Calculated properties

formula	space group	case	functional	remark	result
Ga3AlO6	Cm, no. 8	-	rSCAN	-	mh* (harmonic average over directions) 3.382 m_e
TaWTi6C8	P2/m, no. 10	-	PBEsol	-	a 5.294 Å; length of lattice vector b 3.054 Å; c 10.13 Å; crystal density 7.701 g/cm^3; ⟨dNN⟩ 2.153 Å; angle β between the conventional lattice vectors a and c 100.0 degrees
TiVO4	I-4m2	-	LDA	-	magnetization M 0.16 Bohr magnetons per atom
In3NAs2	I-4m2, no. 119	-	r2SCAN	-	volume per atom 23.5 Å³/atom
Zr3Mo3Si2	R32, no. 155	(0001) plane strained biaxially by +1%	PBEsol	-	a 7.317 Å; c 8.691 Å; crystal density 7.636 g/cm^3; ⟨dNN⟩ 2.611 Å; shortest Mo–neighbor distance in the first coordination shell 2.561 Å; longest Mo–X distance (X = first-shell neighbor) 3.185 Å
LaLuAl2O6	R32, no. 155	+2% strain along the [0001] axis, no transverse cell relaxation	PBEsol	-	ΔE vs. the undeformed cell 4.414 meV per atom; uniaxial stress (+ tensile, − compressive) 7.146 GPa
Eu3STe2	P-3m1	-	PBE+U	-	calculated band gap 0.61 eV
In8Te2Se5S	-	two-dimensional crystal, uniaxially strained in-plane by +1.5%, normal to a shortest lattice vector	HSE06@PBE	-	ionisation energy 6.17 eV
Sn3Si2Ge5	R3m, no. 160	uniaxial [0001] strain of +0.8%	PBE	-	⟨ε⊥⟩ -0.144 %
cubic BaTiO3	Pm-3m, no. 221	uniaxial [110] strain of -1.2%	r2SCAN	-	ΔE vs. the undeformed cell 1.757 meV per atom; uniaxial stress (+ tensile, − compressive) -3.708 GPa
Sr2HfTiO6	Pmm2, no. 25	(010) biaxial strain, ε∥ = +3%, ε⊥ = 0	r2SCAN	doubtful	mh* (harmonic average over directions) 1.409 m_e
La2TiCoO6	Fm-3m, no. 225	P = 4 GPa	r2SCAN	-	a 7.770 Å; crystal density 6.804 g/cm^3; ⟨dNN⟩ 2.088 Å; shortest Co–neighbor distance in the first coordination shell 1.969 Å; longest Co–X distance (X = first-shell neighbor) 1.969 Å; dilatation ΔV/V -2.003 %
antifluorite Na2S	Fm-3m	+1.6% biaxial strain in the (001) plane	GW (G0W0 from PBE)	-	calculated band gap 4.05 eV
GaS	-	two-dimensional crystal, under an in-plane biaxial strain of +1.5%	LDA	-	ionisation energy 6.36 eV
ErGa2	P6/mmm	-	r2SCAN	doubtful: it relaxed to a cell whose proportions differ from the given one's by over 8%	density of states N(E) averaged over approximately EF ± 0.2 eV 1.740 states/eV per atom; avg. Fermi velocity vF 1.536 10⁵ m/s; spin polarisation of the electronic states near the Fermi level -79.96 %; maximum local spin moment 2.574 Bohr magnetons
Mg3GeO4	Cm, no. 8	(010) plane strained biaxially by +1.5%	rev-vdW-DF2	-	longest Ge–X distance (X = first-shell neighbor) 1.901 Å; perpendicular strain ε⊥ along the (010) normal -0.658 %